Computed values

HSE06 + Boltzmann transport with a constant mean free path run on SrPdCd2 (Cmcm, orthorhombic), DFT-r2SCAN optimised structure, a_0 < c_0 < b_0 (remark: not checked against measurements) finished: transverse ordinary magnetoresistance Δρ/ρ_0 (three-axis mean, B × mean free path = 100 T·nm) = 2.7 %, transverse ordinary magnetoresistance Δρ/ρ_0 (three-axis mean, B × mean free path = 1000 T·nm) = 63 %, longitudinal orbital MR (three-axis average, field × mean free path = 100 T nm) = 1.2 %, longitudinal orbital MR (three-axis average, field × mean free path = 1000 T nm) = 20 %